Computed values

| Compound | Case | Method | Remark | Conduction band minimum below the vacuum level [eV] |
|---|---|---|---|---|
| MoS2 | sheet | revPBE | - | 4.2 |
| WMoO6 | sheet | DFT-HSE06 | doubtful | 6.9 |
| Ge2SSe | sheet | DFT-HSE06 | - | 3.1 |
| BiAgPCl | isolated sheet, -1% biaxial strain in its plane | HSEsol | doubtful | 3.6 |
| Ti3SeS5 | sheet | MS2 | - | 5.6 |
| ordered Ge₀.₅Sn₀.₅Se₂ | isolated sheet, +3.2% biaxial strain in its plane | DFT-r2SCAN | - | 5.8 |
| GeBiSbTe₄ | isolated sheet | DFT-PBE | - | 4.2 |
| FeMnP₂S₆ | isolated sheet | DFT-PBE | - | 4.4 |
| BiSbTe₃ | isolated sheet | DFT-HSE06 | doubtful | 4.2 |
| ordered SnS₀.₅Se₀.₅ | isolated sheet, on the lattice of Ge2SSe | DFT-HSE06 | - | 2.9 |
| thallium gallium ditelluride | isolated sheet | DFT-PBE | doubtful | 4.0 |
| ordered In₀.₅Ga₀.₅NbS₂Se₂ | isolated sheet, on the lattice of ScInNb2S4Se4 | PW91 | - | 5.5 |
| gallium monoselenide | isolated sheet, -3% uniaxial strain in its plane, at right angles to a shortest lattice vector | r2SCAN+D3(BJ)-ATM | - | 3.6 |
| GaIn₅S₆ | isolated sheet | DFT-PBEsol | doubtful | 4.4 |
| HfSe2 | sheet | DFT (LDA) | - | 5.2 |
| ordered W₀.₅Mo₀.₅SSe | isolated sheet, +0.75% biaxial strain in its plane | HSE06@PBE | - | 3.7 |